Computed values

Formula, Case, Functional, Remark, Result
reaction (Cp)* → cyclo[CCHCHCHCH]* + H* on Si-terminated C54-TiSi2(111), -, harmonic transition-state theory on r2SCAN+rVV10//rev-vdW-DF2, the same calculation in rev-vdW-DF2 missed its lab check on barriers; the surface itself rearranges, "log10 of the forward rate constant in s⁻¹ at 200 °C 3.9; log10 of the forward rate constant in s⁻¹ at 300 °C 5.6; log10 of the forward rate constant in s⁻¹ at 400 °C 6.8; log10(k_rev/s⁻¹) at 300 °C, per site at unit coverages 6.3"
C2H4(ads) → 2 CH2(ads) on Ru(10-11), -, harmonic transition-state theory on r2SCAN+rVV10//rev-vdW-DF2, the same calculation in rev-vdW-DF2 missed its lab check on barriers, "log10 of the forward rate constant in s⁻¹ at 200 °C 4.8; log10 of the forward rate constant in s⁻¹ at 300 °C 6.3; log10 of the forward rate constant in s⁻¹ at 400 °C 7.4; log10(k_rev/s⁻¹) at 300 °C, per site at unit coverages 1.3; log10 of the probability of reaction per surface impingement from the gas at 300 °C 0.0"
AlHBr* → AlBr* + H* on Mo(110), -, harmonic transition-state theory on RPBE//rev-vdW-DF2, a bond is so stretched that an adsorbate may be little more than its pieces, log10 of the forward rate constant in s⁻¹ at 200 °C 13.0; log10 of the forward rate constant in s⁻¹ at 300 °C 13.1; log10 of the forward rate constant in s⁻¹ at 400 °C 13.1
surface reaction between Zn(C2H5)2* and IrF6* giving Zn(C2H5)2F* and IrF5* on iridium (111), -, harmonic transition-state theory on rev-vdW-DF2, "this method missed its lab check on barriers; the path may rise further; only an estimate, as no saddle converged; a reactant or product has no intact minimum", log10 of the forward reaction rate per site in s⁻¹ at unit coverages and 200 °C 6.8; log10 of the forward reaction rate per site in s⁻¹ at unit coverages and 300 °C 7.8; log10 of the forward reaction rate per site in s⁻¹ at unit coverages and 400 °C 8.5
the reaction Al(CH3)Cl2* → Al(CH3)Cl* + Cl* on Rh(111), -, harmonic transition-state theory on optB88-vdW//rev-vdW-DF2, the same calculation in rev-vdW-DF2 missed its lab check on barriers, "log10 of the forward rate constant in s⁻¹ at 200 °C 11.5; log10 of the forward rate constant in s⁻¹ at 300 °C 11.7; log10 of the forward rate constant in s⁻¹ at 400 °C 11.8; log10(k_rev/s⁻¹) at 300 °C, per site at unit coverages 10.4; log10 of the probability of reaction per surface impingement from the gas at 300 °C 0.0"
elementary step SiCl3F* + * → SiCl3* + F* on CoSi2(111) with Si termination, -, harmonic transition-state theory on rev-vdW-DF2, this method missed its lab check on barriers, "log10 of the forward rate constant in s⁻¹ at 200 °C -0.8; log10 of the forward rate constant in s⁻¹ at 300 °C 1.5; log10 of the forward rate constant in s⁻¹ at 400 °C 3.1; log10(k_rev/s⁻¹) at 300 °C, per site at unit coverages -3.1; log10 of the probability of reaction per surface impingement from the gas at 300 °C -11.6"
surface reaction MoO(OH)Cl2(ads) + H(ads) → MoOCl2(ads) + H2O(ads) on Si-terminated hexagonal MoSi2(10-11), -, harmonic transition-state theory on r2SCAN+rVV10//rev-vdW-DF2, the same calculation in rev-vdW-DF2 missed its lab check on barriers, "log10 of the forward reaction rate per site in s⁻¹ at unit coverages and 200 °C -5.7; log10 of the forward reaction rate per site in s⁻¹ at unit coverages and 300 °C -2.4; log10 of the forward reaction rate per site in s⁻¹ at unit coverages and 400 °C -0.1; log10(k_rev/s⁻¹) at 300 °C, per site at unit coverages 2.1"
the reaction CH3N(CH2)CH2CN(CH3)CH3* → CH3N(CH)CH2CN(CH3)CH3* + H* on Ni(111), -, harmonic transition-state theory on optB88-vdW//rev-vdW-DF2, the same calculation in rev-vdW-DF2 missed its lab check on barriers, "log10 of the forward rate constant in s⁻¹ at 200 °C 6.4; log10 of the forward rate constant in s⁻¹ at 300 °C 7.6; log10 of the forward rate constant in s⁻¹ at 400 °C 8.4; log10(k_rev/s⁻¹) at 300 °C, per site at unit coverages 7.9"
reaction Al(dmap)Cl2* → AlCl2* + dmap* on Al/Ni-terminated NiAl(110), dmap: 1-dimethylamino-2-propoxide, harmonic transition-state theory on rev-vdW-DF2, this method missed its lab check on barriers; an adsorbate has partly split; DFT didn't follow the whole path, log10 of the forward rate constant in s⁻¹ at 200 °C 0.2; log10 of the forward rate constant in s⁻¹ at 300 °C 2.5; log10 of the forward rate constant in s⁻¹ at 400 °C 4.1
Al(CH3)3Br(ads) → Al(CH3)2Br(ads) + CH3(ads) on mixed-terminated (Al/Sc) Al3Sc(111), -, harmonic transition-state theory on optB88-vdW//rev-vdW-DF2, the same calculation in rev-vdW-DF2 missed its lab check on barriers; an adsorbate has partly split; an earlier saddle may be higher, log10 of the forward rate constant in s⁻¹ at 200 °C 8.2; log10 of the forward rate constant in s⁻¹ at 300 °C 8.8; log10 of the forward rate constant in s⁻¹ at 400 °C 9.3
surface step SiBr* + H* → HBr* + Si* over Si-terminated TaSi2(10-12), -, harmonic transition-state theory on optB88-vdW//rev-vdW-DF2, the same calculation in rev-vdW-DF2 missed its lab check on barriers; the surface itself rearranges; an earlier saddle may be higher, "log10 of the forward reaction rate per site in s⁻¹ at unit coverages and 200 °C -4.8; log10 of the forward reaction rate per site in s⁻¹ at unit coverages and 300 °C -1.7; log10 of the forward reaction rate per site in s⁻¹ at unit coverages and 400 °C 0.5; log10(k_rev/s⁻¹) at 300 °C, per site at unit coverages 8.5"